DFT results

r²SCAN+rVV10 predicts that a 180° ferroelectric domain wall lying in the (11-20) plane of wurtzite MgSe (the armchair inversion boundary) has a ⟨d(Mg)⟩ in the domain interior of 2.567 angstrom, a mean bond length of Mg at the wall of 2.566 angstrom and a ⟨d(Mg)⟩, saddle point of wall motion of 2.558 angstrom.